Ba3Ga2O6 in I4/mmm, at a pressure of 20 GPa by WC -> computed band-gap energy 1.3 eV
Ac2SiI2 in P-3m1, -1% biaxial strain in the (0001) plane by rMS-RPBEl -> computed minimum direct band gap 0.424 eV
Ca2OSe in P4/nmm by PBEsol -> formation enthalpy -2.5 eV/atom
CuNCO in Cm by TASK (remark: doubtful) -> effective mass of electrons 1.97 m₀
MnFe5Co6 in Cmmm by SevenNet-0 (machine-learned potential) (remark: doubtful: it relaxed to a cell whose proportions differ from the given one's by over 8%) -> lowest zone-centre optic mode frequency (negative when imaginary) 51.99 cm^-1
HfNb2Si2C5 in R3m by optPBE-vdW -> average volume per atom 13 A^3/atom
Sn4S6TeSe in Pm, on the lattice of W4S6TeSe by r2SCAN+D3(BJ) -> mean nearest-neighbor separation 2.458 Å, mean distance between the tin site and the 6 closest atoms 2.722 Å
ordered Cs0.5K0.5AlPb in P4mm, using the CsKIn2Pb2 cell parameters by PBEsol -> D(E) averaged from about 0.2 eV below to about 0.2 eV above EF 0.357 states/eV per atom
CsInBiH in P3m1 by HSE06 -> average volume per atom 34 A^3/atom
Mn2Hf3Si4 in C2/m, biaxially strained by +2.25% in the (001) plane, cell otherwise fixed by r²SCAN (remark: doubtful) -> strain energy Es 18.82 meV atom⁻¹
CaAgTeBr in R-3m by rMS-RPBEl (remark: doubtful: it includes the strain energy of another functional's geometry) -> formation enthalpy -1.2 eV/atom
Li7Cu in Cmmm by PBEsol -> average volume per atom 18 A^3/atom